Calculated properties

## antiferrodistortive strontium titanium oxide, complex of an O monovacancy and a substitutional Al impurity at the Ti site (V(O)–Al(Ti)), charge +2, spin 1/2, on the O site with 4 Sr and 2 Ti at a mean 2.49 Å, about C1 symmetry, nucleus: Ti with 6 O at 1.83 to 2.28 Å, 2.28 Å from the atom with the most spin, mean of 2 alike
r2SCAN on HSE06 geometries results
remark: some of the distortion may be the host's own
⁴⁷Ti quadrupolar coupling constant: 30.3 MHz
spin density integrated over the atom's Voronoi cell: -0.006 electrons

## beta-trisilicon tetranitride, complex of a substitutional Ti impurity at the Si site and a substitutional C impurity at the Si site (Ti(Si)–C(Si)), charge -1, spin 1/2, about Cs symmetry, nucleus: Ti with 5 N at 1.93 to 2.42 Å, part of the defect and with the most spin
PBEsol on HSE06 geometries results
remark: not checked against measurements
⁴⁷Ti quadrupolar coupling constant: -25.0 MHz

## monoclinic ZrO2 (P21/c), Hf on Zr's site next to Ti on Zr's site, charge -1, spin 1/2, about C1 symmetry, nucleus: Ti with 7 O at 2.03 to 2.34 Å, part of the defect and with the most spin
DD-PBE0 on HSE06 geometries results
remark: not checked against measurements
⁴⁷Ti quadrupolar coupling constant: 62.1 MHz

## wurtzite AlN (P63mc), Li on Al's site next to Ti on Al's site, charge 0, spin 1/2, about Cs symmetry, nucleus: Ti with 4 N at 1.84 to 1.93 Å, part of the defect, 4.97 Å from the atom with the most spin
PBEsol on HSE06 geometries results
remark: not checked against measurements
⁴⁷Ti quadrupolar coupling constant: -12.7 MHz

## anatase TiO2 (I41/amd), Zn on Ti's site, charge -1, spin 1/2, about C2v symmetry, nucleus: Ti with 6 O at 1.84 to 2.07 Å, 2.07 Å from the atom with the most spin, mean of 2 alike
r2SCAN on HSE06 geometries results
remark: this charge is never the stable one
⁴⁷Ti quadrupolar coupling constant: 17.7 MHz
spin density integrated over the atom's Voronoi cell: -0.024 electrons

## cubic yttrium(III) oxide (Ia-3), substitutional Ti impurity at the Y site (Ti(Y)), charge +2, spin 1/2, on the Y site with 6 O at a mean 2.28 Å, about C1 symmetry, nucleus: Ti with 5 O at 1.85 to 2.13 Å, part of the defect, 2.93 Å from the atom with the most spin
r2SCAN on HSE06 geometries results
remark: not checked against measurements
⁴⁷Ti quadrupolar coupling constant: 18.3 MHz

## β-Ga2O3 (C2/m), Li on Ga's site next to Ti on Ga's site, charge +2, spin 3/2, on the Ga site with 4 O at a mean 1.84 Å and the Ga site with 6 O at a mean 2.00 Å, about Cs symmetry, nucleus: Ti with 6 O at 1.88 to 2.13 Å, part of the defect, 3.65 Å from the atom with the most spin
DD-PBE0 on HSE06 geometries results
remark: not checked against measurements; the ground state is unsure; the sign means little, as η is near 1
⁴⁷Ti quadrupolar coupling constant: 29.8 MHz

## hafnium dioxide (Pca2₁), complex of a substitutional Ti impurity at the Hf site and a substitutional F impurity at the O site (Ti(Hf)–F(O)), charge -1, spin 1, on the O site with 3 Hf at a mean 2.10 Å, about C1 symmetry, nucleus: Ti with 6 O at 2.16 to 2.39 Å and 1 F at 2.20 Å, part of the defect and with the most spin
r2SCAN on HSE06 geometries results
remark: not checked against measurements; the electron may be partly the host's own
⁴⁷Ti quadrupolar coupling constant: -23.2 MHz